Simulation summary

With ωB97M-V on a saddle from the learned potential OrbMol-v2, we obtain for the gas-phase ligand exchange MoOF4 + Zn(C2H5)2 → MoO(C2H5)F3 + Zn(C2H5)F (remark: not checked against measurements; DFT didn't confirm this saddle) a transition-state electronic energy relative to the separated reactants (singlet path) of -4.8 kJ/mol. Calculations on SnS2 (space group P-3m1) (1T polytype, in tension along [10-10], other stresses relaxed) with r²SCAN+rVV10 (remark: not checked against measurements; approximate; only a few wavevectors were tested) yield a true stress at the first instability (by a soft phonon) of 10.1 GPa and an engineering tensile strain at the first instability of 12.5 %. With DD-RSH-CAM, we obtain for a tungsten atom occupying a silicon lattice site (W_Si) in zircon-type HfSiO4 (remark: spin-orbit coupling matters here, and is left out; less sure for a partly filled d or f shell) a transition level above valence band (-1/-4) of 7.49 eV and a transition level below conduction band (-1/-4) of 1.40 eV. Calculations on Si-H bond breaking of SiH2(CH3)-H, modeling H-rich SiC or SiCO, by OH⁻ in aqueous medium (plus 3 explicit H2O, etchant conc. 1 M, proceeding associatively) with PBE0-D3(BJ)/SMD//B3LYP-D4 (remark: this method missed its lab check; the change with temperature is unreliable) yield a log10 of the Eyring rate per bond in s⁻¹ (80 °C, 1 mol/L of etchant) of 1.8. Calculations on Mn lattice diffusion in face-centred cubic Rh with RPBE (remark: the same calculation in r2SCAN missed its lab check) yield an activation energy including any defect formation of 3.33 eV. With HSE06, we obtain for a platinum atom occupying an indium lattice site (Pt_In) in cubic InP (space group F-43m, cubic) (charge +1, spin 1, about Cs symmetry, nucleus: In with 4 P at 2.55 to 2.61 Å, 4.17 Å from the atom with the most spin) (remark: the ground state is unsure) a net spin on the atom (in its Voronoi cell) of 0.025 electrons, a net s spin on the atom (in its PAW sphere) of 0.005 electrons, a net p spin on the atom (in its PAW sphere) of 0.020 electrons and a net d spin on the atom (in its PAW sphere) of 0.005 electrons. With r²SCAN+rVV10, we obtain for single Zr atom on freestanding 1H-WS2 monolayer with two adjacent S vacancies in the top S layer (deposited from above, final relaxed position) a Bader charge of Zr of 1.32 e, a Hirshfeld moment of Zr of 0.00 μB, a net spin moment of 0.0 μB, a shortest Zr-W distance of 2.73 Å and a shortest Zr-S distance of 2.81 Å. With PBEsol ΔSCF on r²SCAN geometries, we obtain for a complex of a hydrogen interstitial and an aluminum atom occupying a silicon lattice site (H_i–Al_Si) in ZrSiO4 (space group I4_1/amd, tetragonal) (charge 0, atom: O with 1 H at 0.99 Å, 1 Al at 1.80 Å and 2 Zr at 2.23 to 2.42 Å, 1.0 Å from the defect) (remark: such values missed their lab check) a core-level O 1s binding-energy shift (relative to the perfect crystal) of 1.61 eV. Calculations on the (001) surface of SiO2 (space group P41212) (α-cristobalite structure, 20.7 Å slab, relaxed in the 1×1 cell, cut between atomic planes 0.79 Å apart, with O outermost on both sides) with r2SCAN (remark: may depend on the slab's thickness; the slab may have begun to change phase, so it may depend on the thickness; may be a surface state) yield a depth of the highest filled level below the vacuum level of 8.33 eV. Calculations on the surface step Mo(acac)3* → Mo(CH3C(O)CC(CH3)O)(acac)2* + H* on a slab of Mo(110) carrying 14.3 preadsorbed Al atoms per nm² (1.75 nm² cell, acac: acetylacetonate) with rev-vdW-DF2 (remark: this method missed its lab check on clean surfaces' barriers) yield an energy of the transition state relative to the gas-phase reactant of -0.95 eV. Calculations on the 11 non-hydroxyl O atoms (those within 4 Å of the defect) at interstitial H (charge +1; as a hydroxyl; nearest metals Zn at 2.3 Å, Zn at 2.5 Å, Ga at 2.6 Å, Zn at 2.8 Å and Zn at 2.9 Å) in gallium zinc oxide (amorphous, 1 Ga per 2 Zn) with r2SCAN (remark: not checked against measurements; a learned potential made the glass; without the cell's charged background, about 0.2 eV higher per unit of positive charge) yield a mean initial-state O 1s binding-energy shift (relative to the same atoms without the defect) of 0.20 eV. Calculations on a complex of a zirconium atom occupying a hafnium lattice site and a lanthanum atom occupying a hafnium lattice site (Zr_Hf–La_Hf) in baddeleyite-type HfO2 (charge 0, spin 1/2, about C1 symmetry, nucleus: Hf with 7 O at 2.02 to 2.29 Å, 3.89 Å from the atom with the most spin) with PBEsol on HSE06 geometries yield a net spin on the atom (in its Voronoi cell) of 0.006 electrons. Calculations on an O atom (bonded to 1 In and 2 Ga; to 2 In and 2 Ga without the defect; 2.55 Å from the defect) at interstitial H (charge -1; as a hydroxyl; nearest metals In at 2.5 Å, Ga at 2.6 Å, Ga at 2.6 Å, In at 3.0 Å and Ga at 3.2 Å) in indium gallium oxide (amorphous, 1 In per 5 Ga) with LAK on r²SCAN geometries (remark: such values missed their lab check; a learned potential made the glass; metals trap two of the electrons, and in HSE06 such forms are almost never as stable as charge +1) yield a quadrupole coupling C_Q of ¹⁷O of 3.89 MHz. With r²SCAN on HSE06 geometries, we obtain for a niobium atom occupying a zirconium lattice site (Nb_Zr) in monoclinic ZrO2 (space group P2_1/c, monoclinic) (charge -1, spin 1, about C1 symmetry, nucleus: Zr with 7 O at 2.07 to 2.26 Å, 3.43 Å from the atom with the most spin) (remark: hardly checked against measurements for such a metal; the isotropic part is numerically unsure by about 3 MHz; the isotropic part lacks core polarization; in a test radical the isotropic part was over 25% off the all-electron value) an isotropic ⁹¹Zr hyperfine coupling a of -2.88 MHz. Calculations on a Ga atom (bonded to 4 O; 2.58 Å from the defect) at interstitial H (charge +1; as a hydroxyl; nearest metals Zn at 2.3 Å, Zn at 2.4 Å, Zn at 2.4 Å, Ga at 2.6 Å and Zn at 3.1 Å) in gallium zinc oxide (amorphous, 1 Ga per 5 Zn) with r2SCAN (remark: not checked against measurements; a learned potential made the glass; includes a lasting rearrangement of the glass; without the cell's charged background, about 0.2 eV higher per unit of positive charge; with the core hole its sign may differ) yield an initial-state Ga 1s binding-energy shift (relative to its element's mean in the defect-free film) of -0.27 eV and an initial-state Ga 1s binding-energy shift (relative to the same atom without the defect) of 0.47 eV. With PBE0-D3(BJ)/SMD//B3LYP-D4 with no outer waters, we obtain for the aqueous-phase complex formation equilibrium [Ir(H2O)6]³⁺ + C3H3N2⁻ ⇄ [Ir(C3H4N2)(OH)(H2O)4]²⁺ + H2O (ligand, in any protonation state: pyrazole) (remark: the same calculation in ωB97M-V/SMD missed its lab check; the method's mean absolute error on like measurements is 10.0 log units) a log10 of the binding constant at 25 °C of 36.1. With PBEsol ΔSCF on r²SCAN geometries, we obtain for a complex of a fluorine interstitial and substitutional gallium (F_i–Ga_Ge) in Ge-I (at the measured lattice, charge 0, atom: Ga with 1 F at 1.93 Å and 3 Ge at 2.39 to 2.40 Å, part of the defect) (remark: such values missed their lab check, which had only other elements; one k-point can split like atoms by about 0.3 eV) a core-level Ga 2p binding-energy shift (relative to Ga on Ge's site at charge -1) of 0.61 eV. Calculations on an ordered monolayer of the sulfonic acid C10H5F17O3S (R-SO3H → RSO3* + H*, R = 1H,1H,2H,2H-perfluorodecyl, H* on a surface anion) on bare GaN(10-10) (2.03 molecules per nm², 1 per cell) with rev-vdW-DF2 (remark: this kind of calculation missed its lab check; such changes were mostly too negative) yield a change in work function on coating (the step in the vacuum level, with no band bending) of 0.45 eV. With PBEsol ΔSCF on r²SCAN+rVV10 geometries, we obtain for a C atom (in C2H5Ga; bonded to 2 H, C and Ga) of reacted GaEt3 (split into C2H5Ga (on Pt) and 2 × C2H5 (on Pt)) on clean Pt(111) surface (surface coverage 0.94 nm⁻²) (remark: not checked against measurements; other products may be lower) a core-level C 1s binding-energy shift (relative to C bonded to 2 H, C and Ga in gaseous GaEt3, after adding the adsorbate-free surface's work function) of 0.03 eV. Calculations on O_i point defect near the interface of a-Al2O3 on a-SiO2 (a-SiO2 side, 0.1 Å from interface 2, nearest neighbors 1 Al and 1 O (q = +1), 3 Al (q = -2)) with TASK (remark: one site in one model; the same calculation in HSE06 missed its lab check) yield an effective correlation energy U (charge -1) of -0.18 eV. Calculations on the 13 non-hydroxyl O atoms (those within 4 Å of the defect) at interstitial H (charge +1; as a hydroxyl; nearest metals Ga at 2.4 Å, Zn at 2.5 Å, In at 2.9 Å, Zn at 3.0 Å and Ga at 3.3 Å) in amorphous InGaZnO4 (cooled at 3 K/ps) with r2SCAN (remark: not checked against measurements; a learned potential made the glass; without the cell's charged background, about 0.2 eV higher per unit of positive charge) yield a mean initial-state O 1s binding-energy shift (relative to the same atoms without the defect) of 0.03 eV. With optB86b-vdW, we obtain for a parallel WSi2N4 bilayer sliding from AbBcBbA BcCaCcB to AbBcBbA CaAbAaC stacking (biaxially strained by +2%, stacking written from the bottom layer up, anion sites capitalized) (remark: not checked against measurements; this method probably binds layers somewhat too strongly) an interlayer binding energy of 27.31 meV/Å², a sliding barrier of 14.01 meV per unit cell and a sliding barrier per area of 1.839 meV/Å². With CCSD(T)//ωB97X-D3(BJ), we obtain for gaseous Ti(MeCp)H3 (name: trihydrido(methylcyclopentadienyl)titanium) (remark: not checked against measurements) a vertical ionization energy of 9.47 eV, an adiabatic ionization energy (the cation is rearranged) of 7.89 eV, a vertical electron affinity of 0.62 eV, an adiabatic electron affinity of 1.02 eV and an anion vertical detachment energy of 1.29 eV. Calculations on the band of the skeletal bend at CH bonded to two C and Ru (mixed with the antisymmetric Ru-C stretch of CH bonded to two C and Ru; the lower in wavenumber of 2 such; one mode per cell) at the reacting site after the step Si-H* + Ru(EtCp)(dmpd) → Si-Ru(EtCp)* + Hdmpd (dmpd = 2,4-dimethylpentadienyl) on H-terminated Si(100)-(2×1) (one H per dimer atom) (1.2 nm² surface cell) with r²SCAN+rVV10 (remark: the product may have lower forms) yield a harmonic wavenumber of 576 cm-1 and a harmonic wavenumber with D in place of H of 507 cm-1.